Calculated properties

HSE06 gives Ba2 Ir1 O4 (space group P4/mmm) a net moment of 0.00 μB/atom.